| Formula | Space group | System | Theory | Remark | Result |
|---|---|---|---|---|---|
| monoclinic HfO2 | P21/c | Mn on Hf's site, net spin 4 μB at charge +1 and 3 μB at charge 0 | HISS | the spin is unsure | ΔQ (+1/0) 3.10 amu^½ Å; largest atomic displacement between the +1 and 0 charge states 0.15 angstrom |
| β-silicon nitride | - | complex of substitutional C on the Si site and a H interstitial (C_Si–H_i), net spin 1 μB at charge -2 and 0 μB at charge -3, in a metastable form at charge -2 | r2SCAN | one charge is never the lowest (negative U) | ΔQ (-2/-3) 4.18 amu^½ Å; largest atomic displacement between the -2 and -3 charge states 0.49 angstrom |